{"formula": "beta-bismuth monoiodide", "case": "+1.5% biaxial strain parallel to (001)", "xc": "PET-MAD-S 1.6+D3(BJ) (machine-learned potential)", "energy relative to the unstrained cell [meV/atom]": 1.685, "mean in-plane stress, positive in tension [GPa]": 0.445}
{"formula": "delafossite copper aluminum oxide", "sg": "R-3m, no. 166", "case": "+1.6% biaxial strain parallel to (0001)", "xc": "PET-OMat-S (machine-learned potential)", "energy relative to the unstrained cell [meV/atom]": 4.968, "mean in-plane stress, positive in tension [GPa]": 4.690}